{"compound": "SnPtO4", "space_group": "P2/m", "method": "LDA", "remark": "doubtful: it includes the strain energy of another functional's geometry", "formation energy from the elements [eV atom⁻¹]": -1.42}
{"compound": "CsRb2KH4", "space_group": "Cmmm", "method": "LDA", "formation energy from the elements [eV atom⁻¹]": -0.14}
{"compound": "PbSnSeTe", "space_group": "C2/m", "method": "vdW-DF2", "formation energy from the elements [eV atom⁻¹]": -0.46}
{"compound": "Cd2SeTe", "space_group": "I-42d", "method": "r²SCAN", "formation energy from the elements [eV atom⁻¹]": -0.66}